First-principles data

With DFT (PBE), we obtain for CoPd intermetallic (P4/mmm) (remark: doubtful: it includes the strain energy of another functional's geometry) an enthalpy of mixing ΔH$_{mix}$ with respect to pure Fm$\bar{3}$m palladium and Fm$\bar{3}$m cobalt of 77.61 meV atom⁻¹.